{"compound": "Mg and Ti co-doped wurtzite AlN (8.33% and 8.33% of cation sites, respectively)", "system": "film orientation (0001), +3% biaxial strain, Al40Mg4Ti4N48 simulation cell, one quasi-random structure", "method": "DFT-LDA", "remark": "not checked against measurements", "longitudinal acoustic velocity along c (open circuit) [km s⁻¹]": 9.15}
{"compound": "α-cristobalite SiO2(101) slab with 4.9 HF nm⁻² adsorbed on its F-covered face (initially 4.9 F nm⁻²)", "system": "removal of one surface atom as H2O(g), A = 1.63 nm² per surface cell", "method": "RPBE//r2SCAN+rVV10", "remark": "not checked against measurements; a rebuilt layer, which a real surface needn't reach; an upper bound", "energy of removal at the most favourable site found, using surface ligands where any are needed [eV]": -0.18}
{"compound": "Pd", "space_group": "#225", "system": "vacancy-trapped oxygen", "method": "RPBE on rescaled r2SCAN geometries", "remark": "not checked against measurements; run without spin, though r2SCAN would give the crystal moments", "common logarithm of the vacancy content per matrix atom that puts half of the O in O–vacancy complexes at 100 °C": -11.3, "common logarithm of the vacancy content per matrix atom that puts half of the O in O–vacancy complexes at 400 °C": -6.7, "common logarithm of the vacancy content per matrix atom that puts half of the O in O–vacancy complexes at 800 °C": -4.5}
{"compound": "gas-phase dissociative ionization e⁻ + AlH2(vinyl) → AlH2 + C2H3⁺ + 2 e⁻", "method": "B2GP-PLYP-D3(BJ)//ωB97X-D3(BJ)", "remark": "not checked against measurements", "thermodynamic energy threshold E_thr at 0 K [eV]": 12.46}
{"compound": "gas-phase oxidative addition of H2 to IrCl(CO)2 to form IrH2Cl(CO)2", "method": "r2SCAN-D4//ωB97X-D3(BJ)", "remark": "the same calculation in ωB97M-V missed its lab check on activation energies", "ΔHTS (298 K, singlet, step 2 of 2, vs. separated reactants) [kJ mol⁻¹]": -21.1}
{"compound": "hydroxylated monoclinic ZrO2(-111), with 4.5 bridging OH per nm²", "system": "H2O adsorbed on a full inhibitor layer of acetylacetone (enol) (bound by Hacac + OH* → C5H7O2* + H2O; 3.0 per nm²), 1.33 nm² cell", "method": "r2SCAN+rVV10", "d_min(O_molecule–Zr_surface) [Å]": 2.36, "d_min(H_molecule–O_surface) [Å]": 1.82, "Bader charge of the adsorbate [e]": 0.01}
{"compound": "atomic Cl adsorbed on Mo/N-terminated β-Mo2N(001)", "method": "detailed balance with unit sticking on optB88-vdW//rev-vdW-DF2", "remark": "the same calculation in rev-vdW-DF2 missed its lab check on binding energies", "log10(k_des/s⁻¹) at 200 °C": -30.3, "log10(k_des/s⁻¹) at 300 °C": -22.6, "log10(k_des/s⁻¹) at 400 °C": -17.1}
{"compound": "aqueous-phase deprotonation step [SnF2(H2O)] → [SnF2(OH)]⁻ + H⁺", "method": "ωB97M-V/SMD//B3LYP-D4 with 12 explicit outer waters plus a DLPNO-CCSD(T) correction found without them", "remark": "the same calculation in ωB97M-V/SMD missed its lab check; the method's mean absolute error on like measurements is 1.9 log units", "acid dissociation exponent at 25 °C": 5.8}